Calculations on NiRhTaO6 (P42nm) with r2SCAN+U yield a compression modulus of 204 GPa. Calculations on CoScO₃ perovskite with r2SCAN+U yield a compression modulus of 238 GPa. Calculations on C₁₀H₁₁FINO₂ (P-1) with r2SCAN+rVV10 yield a compression modulus of 12 GPa. Calculations on Mg₈Au₂Ga (C2/m) with r²SCAN yield a compression modulus of 55 GPa.